Relaxed structures from a DFT study of these cases:
- MoCl5 adsorbed on a full inhibitor layer of (dimethylamino)dimethyl(3,3,3-trifluoropropyl)silane (bound by SiMe2(C2H4CF3)(NMe2) + H* → SiC5H10F3* + C2H7N; 2.1 per nm²) on amorphous SiO2 with 4.1 OH per nm²
- the reaction O-H* + MoCl5 → O-MoCl4* + HCl at a full inhibitor layer of (dimethylamino)dimethyl(3,3,3-trifluoropropyl)silane (bound by SiMe2(C2H4CF3)(NMe2) + H* → SiC5H10F3* + C2H7N; 2.1 per nm²) on amorphous SiO2 with 4.1 OH per nm²
- the reaction O-[C5H10F3Si]* + MoCl5 → O-MoCl4* + [C5H10F3Si]Cl at a full inhibitor layer of (dimethylamino)dimethyl(3,3,3-trifluoropropyl)silane (bound by SiMe2(C2H4CF3)(NMe2) + H* → SiC5H10F3* + C2H7N; 2.1 per nm²) on amorphous SiO2 with 4.1 OH per nm²
- MoCl5 adsorbed on a full inhibitor layer of (dimethylamino)dimethyl(3,3,3-trifluoropropyl)silane (bound by SiMe2(C2H4CF3)(NMe2) + H* → SiC5H10F3* + C2H7N; 2.1 per nm²), less one molecule per cell, on amorphous SiO2 with 4.1 OH per nm²
- the reaction O-H* + MoCl5 → O-MoCl4* + HCl at a full inhibitor layer of (dimethylamino)dimethyl(3,3,3-trifluoropropyl)silane (bound by SiMe2(C2H4CF3)(NMe2) + H* → SiC5H10F3* + C2H7N; 2.1 per nm²), less one molecule per cell, on amorphous SiO2 with 4.1 OH per nm²
- the reaction O-[C5H10F3Si]* + MoCl5 → O-MoCl4* + [C5H10F3Si]Cl at a full inhibitor layer of (dimethylamino)dimethyl(3,3,3-trifluoropropyl)silane (bound by SiMe2(C2H4CF3)(NMe2) + H* → SiC5H10F3* + C2H7N; 2.1 per nm²), less one molecule per cell, on amorphous SiO2 with 4.1 OH per nm²

They can include metastable forms and reference structures, such as a clean host or a free molecule. Learned potentials proposed many of the starting structures, and made any amorphous part.

A slab (C5Cl4F3H20MoO60Si30, net moment 1 μB), relaxed in r2SCAN+rVV10 with the first 34 atoms held:
123
Lattice="12.0481 0 0 -0.1842 12.0409 0 0 0 27.5" pbc="T T F"
H 6.495 8.504 6
H 1.397 2.37 6.221
H 5.891 4.253 6.189
H 11.44 11.547 6.235
O 0.269 11.591 6.618
O 0.771 2.226 6.933
O 8.161 3.645 7.092
H 10.633 4.226 7.212
Si 6.606 3.958 7.436
Si 6.571 8.685 7.449
Si 0.771 0.764 7.654
O 7.192 10.182 7.743
H 2.94 4.14 7.884
Si 9.444 3.98 8.027
O 5.941 2.668 8.148
O 7.549 7.546 8.092
O 5.076 8.57 8.086
O 2.237 0.405 8.21
O 6.488 5.182 8.481
O 9.145 0.083 8.704
O 11.695 0.874 8.784
O 9.067 5.368 8.81
O 3.884 10.753 8.875
O 9.703 2.679 8.951
Si 7.654 6.183 8.968
Si 7.948 10.878 9
Si 3.326 0.06 9.347
Si 10.2 1.178 9.301
Si 4.285 9.267 9.312
O 8.806 9.659 9.647
O 2.968 8.441 9.835
O 6.863 11.426 10.101
O 5.329 9.28 10.562
O 2.308 11.819 10.685
Si 3.023 4.3 9.334
O 3.018 5.895 9.479
O 4.474 1.164 9.662
Si 5.371 2.513 9.668
O 4.392 3.747 9.991
O 1.814 3.607 10.165
O 7.3 6.469 10.514
Si 2.853 7.028 10.587
O 6.556 2.629 10.79
O 10.342 1.076 10.899
Si 9.188 9.475 11.218
O 1.414 6.797 11.307
O 11.742 3.253 11.547
O 10.673 10.006 11.478
O 4.129 7.045 11.599
Si 1.31 3.313 11.678
O 9.002 7.963 11.739
Si 7.094 11.489 11.709
O 9.075 3.16 11.848
Si 10.489 2.315 11.929
Si 4.966 8.415 11.928
O 7.973 0.855 12.028
Si 7.611 2.42 12.007
Si 7.651 7.089 11.957
Si 2.005 0.293 12.135
O 8.157 10.35 12.106
O 1.979 1.927 12.218
O 0.309 11.836 12.317
O 6.403 7.976 12.522
O 1.677 4.575 12.663
O 5.851 11.355 12.73
Si 1.167 6.122 12.766
Si 11.436 10.605 12.77
O 3.984 9.272 12.878
O 7.939 5.934 13.028
O 11.681 6.133 13.34
O 0.307 9.366 13.262
O 2.728 11.616 13.267
O 10.773 1.792 13.414
O 7.109 2.77 13.502
H 9.317 3.883 13.698
O 1.913 7.168 13.773
H 4.816 5.306 13.897
O 10.377 11.211 13.853
Si 3.365 10.297 13.976
Si 1.147 8.505 14.347
H 7.958 10.334 14.407
Si 5.945 11.332 14.393
Si 10.325 0.666 14.499
Si 8.481 5.717 14.539
O 9.283 4.297 14.57
O 8.773 1.004 14.793
Si 11.203 6.61 14.829
O 6.214 0.798 14.941
Si 7.403 1.881 14.87
H 4.902 3.868 14.926
C 4.684 4.937 14.919
O 9.624 6.852 14.88
O 2.279 9.504 14.897
O 7.126 10.354 14.888
O 4.548 10.758 14.948
H 5.473 8.103 15.133
H 3.632 5.069 15.184
O -0.001 7.9 15.336
O 7.349 5.781 15.64
O 11.246 0.701 15.811
O 11.607 5.4 15.897
Si 5.749 5.874 16.119
C 5.306 7.675 16.124
O 7.305 2.783 16.191
H 8.034 3.387 16.366
H 4.256 7.827 16.384
H 11.11 1.412 16.453
H 5.914 8.256 16.82
Cl 1.506 2.941 17.354
Mo 0.147 4.725 17.453
Cl 1.995 6.118 17.486
Cl 10.361 3.251 17.627
H 5.771 4.04 17.729
C 5.717 5.127 17.83
H 7.834 5.461 18.238
H 4.756 5.356 18.302
C 6.863 5.619 18.714
H 6.779 6.687 18.932
Cl 11.573 5.571 19.43
F 7.126 3.583 19.891
C 6.926 4.908 20.038
F 5.793 5.058 20.753
F 7.937 5.375 20.801
